Calculated properties

When a Ga atom (bonded to 4 O; 2.54 Å from the defect) at interstitial H (charge +1; as a hydroxyl; nearest metals Ga at 2.5 Å, Ga at 2.5 Å, In at 2.7 Å, In at 2.7 Å and In at 3.0 Å) in amorphous InGaZnO4 (cooled at 3 K/ps) is calculated with r2SCAN (remark: such values missed their lab check; a learned potential made the glass), the gallium-71 quadrupolar coupling C_Q is 21.5 MHz and the asymmetry parameter of the nuclear quadrupole interaction is 0.73.